DFT results

| formula | symmetry | case | functional | remark | result |
|---|---|---|---|---|---|
| Cu2PtPdO4 | P2/m, no. 10 | under uniaxial strain of -1% in the [001] direction | r²SCAN | doubtful | strain energy per atom 1.045 meV per atom |
| Sn2Pd2Y | I4/mmm, no. 139 | - | HSE06 | - | near-Fermi-level density of states (DOS, window half-width ≈ 0.2 eV) 0.394 states/eV per atom |
| Al4CuCo3 | P4/mmm, no. 123 | - | PBEsol | - | formation enthalpy -0.53 eV/atom |
| AuPd2W | R-3m, no. 166 | - | LAK | - | near-Fermi-level density of states (DOS, window half-width ≈ 0.2 eV) 0.757 states/eV per atom; average Fermi velocity 4.993 10⁵ m/s |
| α-alane (aluminum trihydride) | - | 20 GPa | LDA | - | hole effective mass (harmonic mean over directions) 0.570 mₑ |
| GaB4As3PSb | P1, no. 1 | - | r²SCAN | - | volume per atom 15.6 Å³/atom |
| CoNi2PdGe4 | Pm | - | PET-OMat-S (machine-learned potential) | without LO-TO splitting | top zone-centre optical mode 280 cm-1 |
| GaIn3PAs3 | Cm, no. 8 | (001)-plane biaxial strain: -1% | r²SCAN | - | theoretical electronic band gap 0.32 eV |